First-principles data

a freestanding Hf₀.₅Zr₀.₅O₂ membrane with (011) faces and 7 cation layers, derived from the monoclinic P21/c polymorph (Hf and Zr in alternate planes, bare) was studied in r2SCAN+rVV10 (remark: not checked against measurements), where its layer-averaged cation Bader charge (cation layer 7, numbered from the side with the higher vacuum level) equals 2.59 e. Within r2SCAN+rVV10, a Pca2_1 HfO₂ (011) slab in vacuum (8 cation layers) (polar axis c, with 5 H2O taken up on each face per 37 Å² cell) (remark: not checked against measurements) is found to have a layer-averaged cation Bader charge (cation layer 7, numbered from the positive face of the polarisation) of 2.66 e and a layer-averaged cation Bader charge (cation layer 8, numbered from the positive face of the polarisation) of 2.68 e. a Pca2_1 ZrO₂ (011) slab in vacuum (8 cation layers) (polar axis c, with 1 × (O replaced by N on the positive face and H⁺ added on the negative face) per 38 Å² cell) was studied in r2SCAN+rVV10 (remark: not checked against measurements), where its layer-averaged cation Bader charge (cation layer 7, numbered from the positive face of the polarisation) equals 2.69 e and its layer-averaged cation Bader charge (cation layer 8, numbered from the positive face of the polarisation) equals 2.62 e.